First-principles data

When beta-HgS in F-43m is calculated with rev-vdW-DF2, the energy relative to the P3221 structure is 30.27 meV/atom.